Simulation summary

r2SCAN gives Pd₅Pt₂In₂ (space group C2/m) an electric field gradient Vzz at Pt of -2.51 ×10²¹ V/m² and a (Vxx − Vyy)/Vzz at the Pt site of 0.38.